DFT results

SevenNet-l3i5+D3(BJ) (machine-learned potential) run on BaAg2SnSe2STe (P1, No. 1) finished: enthalpy of mixing ΔH_mix from the P1 end members BaAg2SnSe3Te and BaAg2SnS3Te = 1.748 meV atom⁻¹